Computed values

Calculations on AsO4Pr (I41/a, no. 88) with DFT-r2SCAN yield a calculated energy gap of 0.0 eV.

With DFT-HSE06, we obtain for the NiAs-type SeTi (11-20) surface (P63/mmc, no. 194) (8.4 Å thick film) a calculated energy gap of 0.0 eV.

Calculations on Cr3OsS4 (P-1, no. 2) with HISS yield a calculated energy gap of 0.0 eV.

With DFT-r2SCAN, we obtain for Y2Co2In (P4/mbm) (remark: doubtful: it relaxed to a cell whose proportions differ from the given one's by over 8%) a calculated energy gap of 0.0 eV.

Calculations on the I3InMn (110) surface (C2/m, no. 12) (8.5 Å thick film) with DFT-HSE06 (remark: not the ground state) yield a calculated energy gap of 2.9 eV.

Calculations on Ag2AlY4Zn (R-3m, no. 166) with HISS yield a calculated energy gap of 0.0 eV.

Calculations on InLa3Mg2 (P4/mmm, no. 123) with HISS yield a calculated energy gap of 0.0 eV.

With HISS+SOC, we obtain for the CsInP2Zn (010) surface (C2/m, no. 12) (8.3 Å thick film) a calculated energy gap of 1.5 eV.

Calculations on Mg2PbZr (P4/mmm, no. 123) with DFT-HSE06 yield a calculated energy gap of 0.0 eV.

Calculations on an atomically thin sheet of Se6TaTiZr (R3, no. 146) (1L) with vdW-DF-cx yield a calculated energy gap of 0.0 eV.

Calculations on Ta4W5 (P-3m1, no. 164) with r2SCAN+SOC yield a calculated energy gap of 0.0 eV.

With DFT-HSE06, we obtain for the CuTi3Zn2 (110) surface (P4/mmm, no. 123) (7.8 Å thick film) a calculated energy gap of 0.0 eV.

With r2SCAN+D4, we obtain for CaHgP2Sr (Cmc21, no. 36) a calculated energy gap of 0.9 eV.

With HISS, we obtain for a (101) slab of Mn2Ta3W (≈12-Å-thick layer, film plane {310} in the underlying cubic frame, outermost Mn exchanged for Fe) a calculated energy gap of 0.0 eV.

Calculations on Br4CaK2 (C2/m, no. 12) with r2SCAN+D3(BJ)-ATM yield a calculated energy gap of 4.9 eV.

With DFT-r2SCAN, we obtain for Cd3STe3Zn (R3m, no. 160) a calculated energy gap of 0.7 eV.

Calculations on AsSe5Zr4 (C2/m, no. 12) with optB86b-vdW yield a calculated energy gap of 0.0 eV.

With r2SCAN+SOC, we obtain for the IrSr2Zn (11-20) surface (R3m, no. 160) (6.5 Å thick film) a calculated energy gap of 0.0 eV.

Calculations on Mg2O6PSb (Cmcm, no. 63) with DD-r2SCANH yield a calculated energy gap of 5.9 eV.

Calculations on AlGa2In2P3S3 (Pmm2, no. 25) with DD-RSH-CAM yield a calculated energy gap of 2.4 eV.

With DFT-HSE06, we obtain for the (11-20) surface of LaZnSi (P-6m2) (23.0 Å film) a calculated energy gap of 0.0 eV.

Calculations on the (10-10) surface of AuCu2Sn3 (P-3m1) (10.9 Å film) with HSE12s yield a calculated energy gap of 0.0 eV.

With DFT-r2SCAN, we obtain for BaPd2Al (Pmmn) a calculated energy gap of 0.0 eV.

Calculations on O8Se3Te (C2, no. 5) with DFT-HSE06 yield a calculated energy gap of 3.9 eV.